First-principles data

CsBr2 in I4/mmm, (100) surface, 12.2 Å film / HSE06 / valence band maximum below the vacuum level 5.86 eV
MgGeO3, (110) film, thickness ≈ 8 Å / LDA / valence band maximum below the vacuum level 6.56 eV
Sc-Ta-Co-Bi compound ScTaCo2Bi2 in Pmn21, no. 31, (110) surface, film thickness 7.7 Å / HSE06 / valence band maximum below the vacuum level 4.06 eV
Cs2Cu2SSe in Amm2, no. 38, (010) surface, film thickness 5.4 Å / HSE06 / valence band maximum below the vacuum level 2.95 eV
tetragonal YOCl, (100) surface, film thickness 7.7 Å / HSE06@PBE / valence band maximum below the vacuum level 7.69 eV
CdHg2ZnS4 (cadmium mercury zinc sulfide) in I-42m, no. 121, (100) surface, film thickness 11.5 Å / PBEsol / valence band maximum below the vacuum level 6.28 eV
NaLiTe (sodium lithium telluride) in Pnma, no. 62, (010) surface, film thickness 6.8 Å / PBEsol / valence band maximum below the vacuum level 4.78 eV
BaSF in C2/m, (100) surface, 8.8 Å film / r2SCAN / valence band maximum below the vacuum level 3.28 eV
C3NH5Br in P-1, sheet, 1 layer / LDA / valence band maximum below the vacuum level 7.03 eV
RaF2 in Fm-3m, (110) surface, 6.7 Å film / PBEsol / valence band maximum below the vacuum level 6.06 eV
SrScCuTe3 (strontium scandium copper telluride) in P21/m, no. 11, (010) surface, film thickness 4.2 Å / r2SCAN / valence band maximum below the vacuum level 5.34 eV
Ta3TeI7 in P63mc, no. 186, sheet, 1L / rVV10 (remark: doubtful) / valence band maximum below the vacuum level 5.24 eV